{"compound": "Mg4TlSb", "space_group": "R-3m, No. 166", "method": "GGA-PBEsol", "V/N [Å³ per atom]": 25.8}
{"compound": "RuAl2", "space_group": "I4/mmm, No. 139", "system": "-0.5% uniaxial strain along [100]", "method": "GGA-PBE", "lowest zone-center optical phonon frequency (negative if imaginary) [cm-1]": 245.1}
{"compound": "Pt2NiGe2", "space_group": "Amm2, No. 38", "system": "+1% uniaxial strain along [100]", "method": "MACE-MPA-0 (machine-learned potential)", "V/N [Å³ per atom]": 15.4}
{"compound": "Sb2SeTe2", "system": "ultrathin sheet, -0.5% biaxial strain in its plane", "method": "GGA-PBE", "energy difference ΔE with respect to the unstrained lattice [meV atom⁻¹]": 0.405, "mean in-plane 2D stress (positive = tensile) [N/m]": -0.401}